First-principles data

Within PET-OMAD-S (machine-learned potential), pyrite-type PtP<sub>2</sub> in Pa-3 (remark: without LO-TO splitting) is found to have a highest Γ-point phonon frequency of 489 cm⁻¹.